Computed values

| Crystal | Symmetry | Case | Functional | Net spin moment of the cell [μB] | Largest spin moment on one atom [μB] |
|---|---|---|---|---|---|
| rhombohedral GaMn2InO6 | R3 | Si_Ga center, 1 in 4 | DFT (PBEsol) | 33 | 3.962 |